Calculated properties

1. wurtzite-stannite Li2CdGeS4, neutral lithium antisite on the germanium site, simulation box of 32 atoms: TASK M_tot per cell 0.998 μ_B, maximum site-projected spin moment 0.242 μ_B
2. HfAuAg (space group P4/nmm): HSE06 (remark: doubtful: it includes the strain energy of another functional's geometry) formation enthalpy -0.31 eV atom⁻¹
3. Y4CNSe2 (space group P2/m), sulfur substitutional on nitrogen, site fraction 1/4: HSEsol electronic DOS in a window of about ±0.4 eV centered on the Fermi energy 0.232 states/eV per atom
4. SrTiSn3 (space group P63/mmc), (11-20) surface, 6.9 Å film: vdW-DF-cx electronic DOS in a window of about ±0.2 eV centered on the Fermi energy 0.968 states/eV per atom
5. CaIrSn (space group P4/nmm), (100) surface plane, 11.0 Å thick layer: TASK electron work function 2.99 eV
6. Si3GeSn2 (space group P3m1): LDA electronic DOS in a window of about ±0.4 eV centered on the Fermi energy 0.180 states/eV per atom
7. CoCuAl (space group F-43m), zinc substitutional on copper, site fraction 1/8: LDA (remark: doubtful: it includes the strain energy of another functional's geometry) substitution energy -0.01 eV
8. YCu3P2 (space group P-1): PBEsol a-axis lattice constant 3.810 Å, b-axis lattice constant 7.080 Å, c 7.423 Å
9. YCuOSe (space group P4/nmm), (100) surface plane, 3.8 Å thick layer: r²SCAN+D3(BJ)-ATM calculated energy band gap 1.27 eV [measured: bulk YCuOSe (tetragonal, P4/nmm): optical gap 2.58 eV (powder, direct, diffuse reflection)]
10. Ba3SrSi8 (space group P-3m1): HSE06 (remark: doubtful: it includes the strain energy of another functional's geometry) alloy formation enthalpy from the P-3m1 parent compounds BaSi2 and SrSi2 2.863 meV per atom
11. Mn3Pd7 (space group C2/m), (100) surface plane, 13.6 Å thick layer: PBEsol (remark: not the ground state) net magnetization 1.37 μB/atom
12. SrPdGa4 (space group Cmcm): HSE06 electronic DOS in a window of about ±0.4 eV centered on the Fermi energy 0.299 states/eV per atom, max. Γ phonon freq. (computed cell) 225.2 cm-1
13. MoN (space group P63/mmc), sodium substitutional on molybdenum (site 1 of 2), doped with 2.78% sodium: r2SCAN a-axis lattice constant 2.850 Å, c 11.38 Å, avg. dopant–NN distance (6 neighbors) 2.263 Å, volume change per atom 0.186 %
14. AuAg5Te8 (space group I-4), neutral Au-on-Ag antisite (next to 4 Te), 28-atom cell: SCAN+rVV10 calculated E_LUMO − E_HOMO 0.000 eV
15. Mg3ZnO4 (space group R3m), N substituting for O (site 1 of 8), 4.17% N: HSE06 calculated largest gap near E_F 2.504 eV, calculated E_LUMO − E_HOMO 0.836 eV, M_tot per cell 1 μ_B, maximum site-projected spin moment 0.453 μ_B
16. Zn2In2S5 (space group R3m), phosphorus substitutional on sulfur (next to 1 Zn), site fraction 1/20: r²SCAN+D4 (remark: doubtful: the moment doesn't fit the electron count, so bands are partly filled on this k-mesh) calculated largest gap near E_F 0.601 eV, calculated E_LUMO − E_HOMO 0.000 eV [measured: undoped Zn2In2S5 (IIIa, R3m): band gap 2.62 eV (300 K, direct, E perpendicular to c, reflection)]
17. YC2 (space group C2/m), neutral carbon vacancy (next to 1 C), simulation box of 24 atoms: r2SCAN average nearest-neighbor outward relaxation at the defect site -0.287 Å, largest host-atom relaxation distance 0.319 Å
18. DyNi2Ge2 (space group I4/mmm), (100) surface plane, 8.1 Å thick layer: r2SCAN surface energy σ 1.44 J/m2
19. Mo3SnS7Te (space group P3m1), vanadium substitutional on molybdenum (site 1 of 3), site fraction 1/9: r²SCAN+rVV10 substitution energy -0.13 eV
20. Ir2CoPt (space group P4mm), (110) surface plane, 3.8 Å thick layer: PBEsol net magnetization 0.38 μB/atom
21. CaLa2Se4 (space group P2/m), neutral calcium antisite on the lanthanum site (site 1 of 2), vs. pure elements, 28 atoms/cell: PBEsol ΔE_f 1.77 eV
22. LaAgSeTe (space group R-3m): mBEEF m_e* 0.68 m_0
23. EuGa4 (space group I4/mmm), (100) surface plane, 8.6 Å thick layer: HISS electronic DOS in a window of about ±0.2 eV centered on the Fermi energy 0.321 states/eV per atom, spin polarization near E_F -17.15 %, maximum site-projected spin moment 7.005 μ_B
24. ScInGa2N4 (space group C2/m): r²SCAN-L calculated largest gap near E_F 1.754 eV, calculated E_LUMO − E_HOMO 1.754 eV